TiAlC2 [R-3m] was studied in PET-OMAD-S (machine-learned potential), where its lowest optical phonon at the zone centre (negative if imaginary) equals 238.0 cm⁻¹. Within RPBE, a sheet of Zr4TeS3Se4 (remark: doubtful: it includes the strain energy of another functional's geometry) is found to have an energy of formation of -1.3 eV per atom. Within DFT (PBE), Pt replacing Fe (8-fold site) in Fe5Rh4Co [No. 83] (doped with 10% platinum) is found to have a lattice constant a of 6.707 Å, a lattice constant c of 2.975 Å, a mean distance from the doped site to its 8 nearest neighbours of 2.696 Å and a change in volume per atom of 1.688 %. A neutral O vacancy (next to 4 Ni and 2 Zn) in ZnNi3O4 [No. 166] (relative to the pure elements, supercell of 32 atoms) was studied in DFT (PBEsol), where its defect formation energy equals 2.9 eV. Within r2SCAN meta-GGA, L12 PtAu3 is found to have a lattice constant a of 4.077 Å. A neutral Cu vacancy in wurtzite CuH (supercell of 48 atoms, under copper-rich conditions) was studied in DFT (PBEsol), where its defect formation energy equals 0.2 eV. The (010) facet of orthorhombic ZnGeN2 (d_slab = 9.6 Å) was studied in HSE06@PBE, where its theoretical band gap equals 3.0 eV. In the lab, bulk ZnGeN2 (Pna21) shows a band gap of 3.3 eV (approximate value). Within DFT (PBEsol), Ta2NbSi6 [No. 21] is found to have a volume of 14 Å³ per atom. Within PBE+D3(BJ), a neutral As vacancy (site 1 of 5) in Al8P3As5 [No. 8] (relative to the pure elements, supercell of 32 atoms) (remark: doubtful: it includes the strain energy of another functional's geometry) is found to have a defect formation energy of 4.1 eV. Within DFT (PBE), N substituting for O (next to 1 Sc and 2 Ta) in ScTaO4 [I-4m2] (1 in 20) (remark: doubtful: it includes the strain energy of another functional's geometry) is found to have a substitution energy of 5.1 eV. The (0001) facet of SnGe [No. 166] (film thickness: 7.1 Å, termination: H) was studied in DFT (PBE), where its electron affinity equals 4.2 eV. wurtzite BN was studied in DFT (PBE), where its lattice constant a equals 2.555 Å, its lattice constant c equals 4.225 Å, its density equals 3.450 g/cm³, its mean distance to the nearest neighbour equals 1.568 Å and its shortest distance between two atoms equals 1.568 Å. As measured, BN (P63mc) has a = 2.55, c = 4.213 Å (w-BN, 298 K, X-ray structural analysis) and a density of 3.48 g/cm³ (wurtzite, 300 K). Within r2SCAN meta-GGA, HfNi4AsP [No. 65] is found to have a density of states within about 0.4 eV of the Fermi level of 0.657 states/eV per atom and an energy of mixing from HfNi4As2 and HfNi4P2 in the P42/mnm structure of 3.591 meV/atom. Sn replacing Al in InAlSb2 [No. 160] (+0.75% (0001) biaxial strain ({111} of the parent cubic lattice), 25% Sn-doped) was studied in LAK, where its theoretical gap between filled and empty levels equals 0.000 eV. A sheet of Hf2ZrTiS8 [P2/m] (3 layers) was studied in PBE+D3(BJ), where its cleavage energy equals 0.5 J/m². The (11-20) facet of Mg2BeCd2Te5 [No. 160] (d_slab = 6.8 Å) was studied in r2SCAN+rVV10 (remark: doubtful: it includes the strain energy of another functional's geometry), where its surface energy equals 0.4 J/m².